According to r2SCAN meta-GGA, YCoIr4 (space group Cmmm) (at 5 GPa) has a maximum distance from Co to its first-shell neighbors of 2.533 Å and a (V − V<sub>0</sub>)/V<sub>0</sub> of -2.022 %. According to r2SCAN meta-GGA, RhCo6 (space group C2/m) (+0.5% biaxial strain in the (001) plane) has a maximum distance from Co to its first-shell neighbors of 2.588 Å and a strain along the (001) plane normal of -0.314 %.